First-principles data

Compound  Symmetry  System  Method  Remark  CBM depth below vacuum [eV]
rhombohedral Bi2Se3  R-3m  sheet, 1 layer  PBEsol+D3(BJ)  -  5.10
Ga4AlP2As3  R3m  (11-20) surface, 5.9 Å film  LDA  -  5.20
Br₂Cr  C2/m, #12  freestanding sheet, 4 layers  PBE+D3(BJ)  not the ground state  4.45
MoSSe  -  sheet  BLYP  -  3.89